Simulation summary

Crystal & Symmetry & System & Functional & Remark & Result \\
\hline
B1 ScN & - & -1.6% [110] uniaxial strain & PBE & - & mean density of states in a window of roughly ±0.2 eV centred on EF 0.023 states/eV per atom; elastic strain energy 3.687 meV/atom; σ_uniaxial (tensile > 0) -6.266 GPa \\
Sc2InP3 & P-6m2 & at 5 GPa & r2SCAN & - & mean density of states in a window of roughly ±0.2 eV centred on EF 0.170 states/eV per atom \\
Pt3NiGe2Si2 & Pm & -1.5% isotropic strain within the (001) plane & r2SCAN & - & mean density of states in a window of roughly ±0.2 eV centred on EF 0.269 states/eV per atom \\
TiRhPdSn & F-43m & at a pressure of 15 GPa & PBE & - & mean density of states in a window of roughly ±0.2 eV centred on EF 0.853 states/eV per atom; Fermi-surface average of vF 2.540 10⁵ m/s \\
Li3Ga & Fm-3m & - & r2SCAN & - & mean density of states in a window of roughly ±0.2 eV centred on EF 0.377 states/eV per atom; Fermi-surface average of vF 8.531 10⁵ m/s \\
Ta2Nb3CN4 & P3m1 & - & PBEsol & - & mean density of states in a window of roughly ±0.2 eV centred on EF 0.292 states/eV per atom \\
La2FeAlO6 & R-3 & - & r2SCAN+rVV10 & - & mean density of states in a window of roughly ±0.2 eV centred on EF 0.765 states/eV per atom; spin polarization near EF -43.81 %; maximum local spin moment 2.281 μ_B \\
Ta2S5 & I4/mmm & - & PBE & - & mean density of states in a window of roughly ±0.2 eV centred on EF 0.435 states/eV per atom \\
TiNbCo4Al2 & Pmm2 & -1% [001] uniaxial strain & RPBE & - & mean density of states in a window of roughly ±0.2 eV centred on EF 0.914 states/eV per atom \\
Be2TaVGa2 & P-6m2 & - & LDA & - & mean density of states in a window of roughly ±0.2 eV centred on EF 0.615 states/eV per atom \\
TaTiN2 & Imm2 & - & r2SCAN & - & mean density of states in a window of roughly ±0.2 eV centred on EF 0.663 states/eV per atom; Fermi-surface average of vF 2.452 10⁵ m/s \\
CuGaS2 & P3m1 & +2% isotropic strain within the (0001) plane & PBE & - & mean density of states in a window of roughly ±0.2 eV centred on EF 0.140 states/eV per atom \\
Pt6PbSi2 & P-6 & lattice fixed to that of Pt6GeSi2 & SCAN & - & mean density of states in a window of roughly ±0.2 eV centred on EF 0.163 states/eV per atom \\
Ti2Si3C3Sn2 & R3m & - & PBEsol & - & mean density of states in a window of roughly ±0.2 eV centred on EF 0.471 states/eV per atom \\
W3TiSi5 & Cm & - & PBEsol & - & mean density of states in a window of roughly ±0.2 eV centred on EF 0.235 states/eV per atom \\
W & Fm-3m & - & r2SCAN & - & mean density of states in a window of roughly ±0.2 eV centred on EF 1.195 states/eV per atom; Fermi-surface average of vF 4.995 10⁵ m/s \\
EuZrPd4As2 & R-3m & at 2 GPa & PBEsol & doubtful & mean density of states in a window of roughly ±0.2 eV centred on EF 0.615 states/eV per atom; spin polarization near EF 64.44 % \\
B2 NiAl & Pm-3m & under +1.5% shear between [110] and [001] & AM05 & - & mean density of states in a window of roughly ±0.2 eV centred on EF 0.411 states/eV per atom; Fermi-surface average of vF 7.374 10⁵ m/s; elastic strain energy 1.069 meV/atom; shearing stress 1.938 GPa \\
TiTaSiGe & Cm & - & revPBE & - & mean density of states in a window of roughly ±0.2 eV centred on EF 0.497 states/eV per atom; Fermi-surface average of vF 4.399 10⁵ m/s \\
NiCu & Pm-3m & - & PBE & doubtful & mean density of states in a window of roughly ±0.2 eV centred on EF 1.181 states/eV per atom; spin polarization near EF -55.54 % \\
PdNiSi2 & P21/m & biaxially strained by +1.5% in the (001) plane, cell otherwise fixed & rSCAN & - & mean density of states in a window of roughly ±0.2 eV centred on EF 0.291 states/eV per atom \\
CoCuAl2 & Fm-3m & - & PBEsol & - & mean density of states in a window of roughly ±0.2 eV centred on EF 0.532 states/eV per atom; Fermi-surface average of vF 5.431 10⁵ m/s \\
AuTe2Cl & Cmcm & at a pressure of 1.5 GPa & PBE & doubtful & mean density of states in a window of roughly ±0.2 eV centred on EF 0.094 states/eV per atom \\
V2SeS & P-6m2 & - & PBEsol & - & mean density of states in a window of roughly ±0.2 eV centred on EF 0.856 states/eV per atom; Fermi-surface average of vF 3.071 10⁵ m/s \\